{"formula": "isolated slab with 6 metal-atom layers built from bulk non-polar Pbcn Hf₀.₅Zr₀.₅O₂ in the (100) orientation", "case": "1 HF adsorbed on each side of the slab per 30 Å² cell, Hf and Zr on alternating planes, indexed to a 4.9 × 5.7 × 5.2 Å bulk cell", "xc": "HSE06 on r2SCAN+rVV10 geometries", "remark": "not checked against measurements; the bare film is only metastable", "energy change from the bare film (per HF taken up, negative if favorable) [eV]": -2.407}
{"formula": "substrate-free HfO₂ film with a thickness of 4 cation layers, cut parallel to the (011) plane of the polar Pca21 crystal", "case": "polar along c, added OH⁻/H⁺ ion pairs at 1 per 37 Å² cell, anion on the positive face and cation on the negative", "xc": "PBEsol on r2SCAN+rVV10 geometries", "remark": "not checked against measurements; the bare film is only metastable", "energy change from the bare film (per pair of charges put on the faces, taking up H2O, negative if favorable) [eV]": -3.259}
{"formula": "a free-standing (101) film of 8 cation layers cut from polar orthorhombic (Pca21) ZrO2", "case": "polar axis c, with 3 HCl taken up on each face per 37 Å² cell", "xc": "PBEsol on r2SCAN+rVV10 geometries", "remark": "not checked against measurements; includes the effect of the field from its faces' net charge; the bare film is only metastable; it may have no barrier to the lower form; only metastable", "energy change from the bare film (per HCl taken up, negative if favorable) [eV]": -1.391}